1. MgCdS2 in Pmc21, (110) surface, 14.1 Å film: DFT-r2SCAN E_vac − E_VBM 6.44 eV
2. ScIrCoIn in F-43m, (110) surface, 4.4 Å film: DFT-r2SCAN γ_surf 1.38 J/m2